DFT results

Ca4Ta6O19 (space group I23)
functional: HSE06
static dielectric constant: 36

BaSrSiO3(CN2) (space group R3c)
functional: PBE0
static dielectric constant: 8

Ge3 Hf4 O16 Rb4 (space group P-4, #81)
functional: r²SCANh
static dielectric constant: 8

Hg3MoO4 (space group C2/c)
functional: r²SCAN+rVV10
static dielectric constant: 19

YWO4 (space group Cmmm)
functional: r²SCAN+U, with HSE06's ε∞
static dielectric constant: 45

S5 Se1 Zr3 (space group Pnma, #62)
functional: r²SCAN+rVV10
static dielectric constant: 32

CdSn3GeTe2Se3 (space group P3m1)
functional: r²SCANh
static dielectric constant: 58

Ba2 F1 Ge1 O4 Rb1 (space group I4/mcm, #140)
functional: r2SCAN
static dielectric constant: 12

Ba2 Hf1 O6 Zr1 (space group Fm-3m, #225)
functional: r2SCAN
static dielectric constant: 45

S4 Sn1 Zn2 (space group I-4, #82)
functional: r²SCANh
static dielectric constant: 9

delta-tungsten trioxide
functional: r²SCAN+U
static dielectric constant: 42
experiment: WO3 (P21/c): static permittivity = 300

As2 Ge1 Si1 (space group Cm, #8)
functional: r2SCAN
static dielectric constant: 6